First-principles data

Calculations on CuSe3Br (Pmna) with HSEsol, Reuss's bound, as under hydrostatic pressure yield a bulk modulus of 16 GPa.
Calculations on Rb2CuVS4 (rubidium copper vanadium sulfide) (No. 70) with revPBE+D3 yield a formation energy of -0.99 eV per atom.